First-principles data

Compound & Space group & Case & Method & Remark & Result \\
\hline
periclase (magnesium oxide) & - & Pd_Mg, charge -1, spin 1/2, about D4h symmetry, nucleus: Mg with 6 O at 1.92 to 2.13 Å, 4.3 Å from the atom with the most spin, mean of 2 alike & HSE06 & - & e²qQ/h for ²⁵Mg -12.0 MHz; EFG asymmetry parameter η 0.00; integrated spin magnetization in the atom's Voronoi volume -0.001 electrons \\
3C-silicon carbide & F-43m & Mg_Si, 3C polytype, charge +1, spin 3/2, about Td symmetry, nucleus: Mg with 4 C at 2.13 Å, part of the defect, 2.13 Å from the atom with the most spin & r²SCAN on HSE06 geometries & - & e²qQ/h for ²⁵Mg 0.00 MHz; integrated spin magnetization in the atom's Voronoi volume 0.147 electrons \\
monoclinic hafnium oxide & P21/c & (Mg_Hf + Zr_Hf) complex, charge -1, spin 1/2, about C1 symmetry, nucleus: Mg with 6 O at 2.02 to 2.24 Å, part of the defect, 2.17 Å from the atom with the most spin & PBEsol on HSE06 geometries & this charge is never the stable one & e²qQ/h for ²⁵Mg 3.75 MHz; integrated spin magnetization in the atom's Voronoi volume -0.003 electrons \\